First-principles data

a-HfO$_2$ with OH coverage of 6.7 nm⁻², surface O atom (bonded to 2 Hf, and to B of the adsorbate; 1.6 Å below the adsorbate-free surface's top heavy atom) beside intact adsorbed BCl3, coverage 0.84 × 10¹⁴ cm⁻² / r²SCAN+rVV10 (remark: one small patch, and a learned potential made the glass; a bond of the surface opens) / shortest bond length O-Hf 2.15 Å / longest bond length O-Hf 2.24 Å / bond length O-B (to the adsorbate) 1.40 Å